When Ag3CuS2 (tetragonal, I41/amd) is measured, the band gap is 1.05 eV (298 K, direct, approximate value). Within HSE06, Ag₃CuS₂ in #88 is found to have a theoretical bandgap of 1.9 eV.

InAsSe in Pnma was studied in HSE06, where its theoretical bandgap equals 1.2 eV.

Ba₂₄Sr₇LaO₃₂ in #160 was studied in r2SCAN0, where its theoretical bandgap equals 0.0 eV.

Nd₂W₂C₃ in #12 was studied in r²SCAN (remark: 4f levels left out), where its theoretical bandgap equals 0.0 eV.